Computed values

When MoO2Cl2 adsorbed on a full inhibitor layer of butanoic acid (bound by nPrCOOH + OH* → C4H7O2* + H2O; 3.4 per nm²) on amorphous SiO₂ surface with an OH density of 4.1 nm⁻² (1.45 nm² cell) is calculated with transition-state theory on ωB97M-V//r²SCAN+rVV10 (remark: not checked against measurements; one patch of a glass that a learned potential made; the slab has a lower form; with estimated vibrations), the Arrhenius activation energy of molecular desorption (400 °C) is 0.83 eV, the log10 of the rate constant of molecular desorption in s⁻¹ (250 °C) is 9.9, the log10 of the rate constant of molecular desorption in s⁻¹ (400 °C) is 11.7 and the log10 of the rate constant of molecular desorption in s⁻¹ (550 °C) is 12.8.